{"formula": "F₆Te(0001) surface", "sg": "R3̄, no. 148", "xc": "r2SCAN+rVV10", "specific surface energy [J/m2]": 0.1}
{"formula": "AlCdSSb(112̄0) surface", "sg": "R3m, no. 160", "xc": "r2SCAN+rVV10", "specific surface energy [J/m2]": 0.6}